Computed values

- amorphous Ga-Zn oxide (Ga:Zn = 5:1), O atom (bonded to 3 Ga; 3.08 Å from the defect) at an O vacancy holding two H (charge 0; as two H on metals; the missing O was bonded to 2 Ga and 1 Zn; nearest metals Ga at 1.7 Å, Ga at 1.9 Å, Zn at 2.0 Å, Ga at 3.0 Å and Ga at 3.2 Å): r2SCAN meta-GGA (remark: not checked against measurements; a learned potential made the glass; with the core hole its sign may differ) O 1s XPS binding energy shift (initial-state approximation) referenced to the mean of all O sites in the defect-free film 0.19 eV, defect-induced initial-state shift in the O 1s binding energy of the same atom -0.01 eV
- amorphous GaZnO_x (Ga/Zn = 1/5), O atom (bonded to 4 Zn; 3.57 Å from the defect) at an O vacancy (charge 0; the missing O was bonded to 5 Zn; nearest metals Zn at 1.9 Å, Zn at 2.0 Å, Zn at 2.1 Å, Zn at 2.4 Å and Zn at 2.6 Å): r2SCAN meta-GGA (remark: not checked against measurements; a learned potential made the glass; with the core hole its sign may differ) O 1s XPS binding energy shift (initial-state approximation) referenced to the mean of all O sites in the defect-free film 0.06 eV, defect-induced initial-state shift in the O 1s binding energy of the same atom 0.09 eV
- amorphous InZnO_x (In/Zn = 5/1), O atom (bonded to 3 In; 3.13 Å from the defect) at an O vacancy holding one H (charge -1; as H on metal; the missing O was bonded to 3 In; nearest metals In at 1.9 Å, In at 2.0 Å, In at 3.4 Å, In at 3.5 Å and Zn at 3.5 Å): r2SCAN meta-GGA (remark: not checked against measurements; a learned potential made the glass; it may ionize in a larger cell; metals trap two of the electrons, and in HSE06 such forms are almost never as stable as charge +1; without the cell's charged background, about 0.2 eV higher per unit of positive charge; with the core hole its sign may differ) O 1s XPS binding energy shift (initial-state approximation) referenced to the mean of all O sites in the defect-free film 0.00 eV, defect-induced initial-state shift in the O 1s binding energy of the same atom -0.13 eV
- a-InGaZnO (In:Ga:Zn = 3:2:1), O atom (bonded to 2 In and 2 Ga; 3.70 Å from the defect) at interstitial H (charge -1; as H on metal; nearest metals In at 1.8 Å, In at 1.9 Å, Zn at 3.0 Å, In at 3.2 Å and Ga at 3.2 Å): r2SCAN meta-GGA (remark: not checked against measurements; a learned potential made the glass; usually not the lowest form at this charge; includes a lasting rearrangement of the glass; without the cell's charged background, about 0.2 eV higher per unit of positive charge; with the core hole its sign may differ) O 1s XPS binding energy shift (initial-state approximation) referenced to the mean of all O sites in the defect-free film 0.30 eV, defect-induced initial-state shift in the O 1s binding energy of the same atom -0.06 eV